First-principles data

Compound; Symmetry; System; Method; Remark; Result; observed
orthorhombic AlCo2Zr2; Immm; -; EAM (force field); without LO-TO splitting; maximum zone-center phonon frequency (no LO-TO splitting) 344 cm^-1; -
monoclinic Zn3HgCd2Se6; Cm; -; HSE06; -; "computed largest Eg near the Fermi energy 1.440 eV; computed energy gap between occupied and unoccupied states 1.440 eV"; -
tetragonal Pt4MoW; P4/mmm; (1 1 0) surface, 3.9 Å thin film; SCAN+rVV10; doubtful: it includes the strain energy of another functional's geometry; surface energy γ 2.91 J/m^2; -
corundum-type In2O3; -; beryllium on the indium site, 1 out of 12; HSE06; -; "computed largest Eg near the Fermi energy 1.903 eV; computed energy gap between occupied and unoccupied states 0.000 eV; M_tot per cell 1 μ_B; largest local spin magnetic moment μ_spin 0.292 μ_B"; undoped In2O3 (corundum type, R-3c): band gap 3.0 eV (approximate)
rhombohedral FeLa2LiO6; R-3; lutetium on the lanthanum site, 1 out of 8; MS0; not the ground state; "M_tot per cell 12 μ_B; largest local spin magnetic moment μ_spin 2.361 μ_B"; -
trigonal TiWSi2C4; P3m1; -; LDA+SOC; -; density of electronic states g(E) within roughly 0.4 eV on either side of the Fermi level 0.283 states/eV per atom; -
orthorhombic Ga2Zr; Cmmm; hafnium on the zirconium site, 8.33% Hf substitution; PBEsol; doubtful: the k-mesh, or the interpolation on it, may be too coarse; density of electronic states g(E) within roughly 0.4 eV on either side of the Fermi level 0.358 states/eV per atom; -
orthorhombic Mo2MgO5; Cmcm; chlorine on the oxygen site (next to 1 Mg and 3 Mo), 1 out of 30; BEEF-vdW; doubtful: the cells may differ in a second way, such as a distortion that only some of them made, so their differences needn't come from the stated change; density of electronic states g(E) within roughly 0.4 eV on either side of the Fermi level 0.338 states/eV per atom; -
ReOCl4; I4; neutral O vacancy, 30-atom cell, from the pure elements; r2SCAN; doubtful: it includes the strain energy of another functional's geometry; formation energy 2.63 eV; -
monoclinic Zn4Mg2Se4STe; Cm; -; LDA; doubtful: it includes the strain energy of another functional's geometry; mixing energy relative to Mg2Zn4Se5Te and Mg2Zn4S5Te in the Cm structure 4.490 meV atom⁻¹; -
orthorhombic PdRh5Y6; Cmmm; (0 1 0) surface, 21.5 Å thin film; r2SCAN; -; surface energy γ 1.35 J/m^2; -
monoclinic Ga4In6AsP5Sb4; C2; -; r2SCAN; -; formation energy -0.28 eV atom⁻¹; -
skutterudite IrAs3; -; rhodium on the iridium site, 1 out of 8; r2SCAN; -; substitution energy E_sub 0.00 eV; -
hexagonal AlIn2N3; P6_3mc; neutral antisite aluminum on the indium sublattice (site 1 of 2), 48-atom supercell; r2SCAN; -; "computed largest Eg near the Fermi energy 0.885 eV; computed energy gap between occupied and unoccupied states 0.885 eV"; -
ZrTi3Te8; -; neutral Te vacancy (next to 2 Ti and 1 Zr) in a sheet, 36-atom cell; r2SCAN; -; "distance between the outermost atomic planes 3.673 Å; mean outward displacement of first-shell atoms from the defect site 0.414 Å; largest atomic shift in the host crystal 0.434 Å"; -
tetragonal CdLi2SiS4; I-4; (1 0 0) surface, 14.0 Å thin film; PBEsol; -; VBM depth below vacuum 5.72 eV; -
HfZrTiNi4As3P; Pm; -; r2SCAN; -; formation energy -0.87 eV atom⁻¹; -
monoclinic SrBa5SO5; Cm; -; r2SCAN+D3(BJ)-ATM; -; "mh* (harmonic average over directions) 1.277 m₀; mixing energy relative to Ba5SrO6 and Ba5SrS6 in the C2/m structure 63.93 meV atom⁻¹"; -
monoclinic CoCeC2; Cc; (0 1 0) surface, 10.4 Å thin film; r2SCAN; -; "mean nearest-neighbour (NN) spacing 1.806 Å; film thickness measured between the outermost atomic centers 9.060 Å; closest atom–atom distance 1.350 Å"; -
monoclinic WHfO5; C2/m; -; r2SCAN; -; "cell parameter a 7.713 Å; unit-cell parameter b 7.797 Å; unit-cell parameter c 6.844 Å"; -
MgHfZn2; Fm-3m; -; PBEsol; -; formation energy -0.14 eV atom⁻¹; -
tetragonal In4PdY5; P4/mmm; (1 1 0) surface, 7.4 Å thin film; r2SCAN; -; computed energy band gap 0.00 eV; -
tetragonal CoTa4P; P4/mcc; arsenic on the phosphorus site, 1 out of 4; r2SCAN; -; "cell parameter a 6.133 Å; unit-cell parameter c 4.982 Å; avg. dopant–NN distance (10 neighbors) 2.662 Å; ΔV_atom/V_atom 1.095 %"; -
Y3NiIn3Sn2; P-62m; (10-10) surface, 13.0 Å film; vdW-DF2; -; density of electronic states g(E) within roughly 0.2 eV on either side of the Fermi level 0.540 states/eV per atom; -